Calculated properties

compound  space group  case  method  remark  result
La2O(110) surface  P4/mmm  7.7 Å film  HSE06  -  work function 2.38 eV
Zr4ZnIn  C2/m  -  HSE06  -  density of states within about 0.2 eV of the Fermi level 0.631 states/eV per atom
CoGaSn  Ima2  -  LDA  doubtful: it includes the strain energy of another functional's geometry  energy of mixing from CoSn2 and CoGa2 in the I4/mcm structure 51.51 meV/atom
Ba3Nb2S7  I4/mmm  Ta_Nb defect, 1 in 4  N12  -  density of states within about 0.4 eV of the Fermi level 0.264 states/eV per atom
RuRhCoAl3  P4mm  Ga substituting for Al (next to 4 Rh and 4 Ru), 1 in 12  PBEsol  -  density of states within about 0.4 eV of the Fermi level 0.431 states/eV per atom
Fe2Zr3Si4(010) surface  C2/m  7.8 Å film  HSE06  -  net magnetic moment 0.53 μB per atom
Li8TeSe3O16  P2  neutral V_Li defect (site 5 of 5), 28-atom cell  HSE06  -  net spin moment of the cell 1 μB
Ni8CuAg5  Amm2  -  r2SCAN  -  density of states within about 0.4 eV of the Fermi level 0.838 states/eV per atom; spin polarisation near the Fermi level -66.27 %; largest spin moment on one atom 0.747 μB; energy of mixing from Ni4Cu3 and Ni4Ag3 in the I4/mmm structure 25.57 meV/atom
Hg3Zn2Te5  R3m  -  Stillinger-Weber (force field)  -  volume 31.4 Å³ per atom
Mg3PtAu2(110) surface  P4/mmm  6.7 Å film  r2SCAN+SOC  -  density of states within about 0.2 eV of the Fermi level 0.314 states/eV per atom
La3BiIn4O12  Pm  -  PBEsol+D3  doubtful: it includes the strain energy of another functional's geometry  energy of mixing from BiInO3 and LaInO3 in the Pnma structure -2.437 meV/atom
Hf3V  Fm-3m  -  r2SCAN  doubtful: the run may have ended in a false, metastable or unconverged electronic or spin state  net magnetic moment 0.00 μB per atom
Mg3Zr4(001) surface  I4/mmm  16.9 Å film  HSE06  -  density of states within about 0.2 eV of the Fermi level 0.907 states/eV per atom
Y2CuTe  Cmcm  (100) surface, 8.1 Å film  PBEsol  -  density of states within about 0.2 eV of the Fermi level 0.968 states/eV per atom
Sc4As3Se  Cmmm  neutral V_As defect (site 1 of 2), 32-atom cell  r2SCAN+D3(BJ)-ATM  -  density of states within about 0.4 eV of the Fermi level 0.324 states/eV per atom
TiMo2Si3Ge3  C2  -  PBEsol  -  volume 14.2 Å³ per atom